DFT results

Q: What does r²SCAN with HSE06 band edges give for a F atom occupying an O lattice site (FO) in triclinic La2W2O9 (2i Wyckoff site with reduced coordinates (0.23, 0.82, 0.09)) (remark: further charges may be stable)?
A: The trap level Et − Ev (+/0) is 3.57 eV and the trap depth Ec − Et (+/0) is 0.91 eV.

Task: estimate the PBE0 result for the C–Hf complex (CO–HfIn) in bixbyite In2O3 (Ia-3, no. 206) (remark: the host may rearrange around C_O–Hf_In(+5); C_O–Hf_In(+5) may not be converged; C_O–Hf_In(+2) has rearranged away from the named sites).
Answer: trap level Et − Ev (5+/2+) 2.34 eV